At the PBE0@PBE level, triclinic Al5As4GaSb2 (space group P1) shows a computed band gap of 2.2 eV.